First-principles data

At the r2SCAN+rVV10//rev-vdW-DF2 level, the reaction Ni(s) + H2O2(g) → NiO(s) + H2O(g) (remark: not checked against measurements) shows an electronic reaction energy of -3.66 eV, a reaction free energy with each gas at 1 bar (200 °C) of -3.59 eV, a reaction free energy with each gas at 1 bar (300 °C) of -3.57 eV and a reaction free energy with each gas at 1 bar (400 °C) of -3.55 eV.
According to rev-vdW-DF2, the reaction Al(C2H5)3(g) + 1/2 [Cu(Me-amd)]2(g) → Cu(s) + Al(Me-amd)(C2H5)2(g) + C2H4(g) + 1/2 H2(g) (Me-amd: N,N'-dimethylacetamidinate) (remark: this method missed its lab check, putting depositions too far uphill) has an electronic reaction energy of -1.15 eV, a reaction free energy with each gas at 1 bar (200 °C) of -1.94 eV, a reaction free energy with each gas at 1 bar (300 °C) of -2.08 eV and a reaction free energy with each gas at 1 bar (400 °C) of -2.22 eV.